Calculated properties

Compound; Symmetry; System; Functional; DOS within ~0.2 eV of EF [states/eV per atom]
CdAsP; C2; at 2 GPa; SCAN; 0.290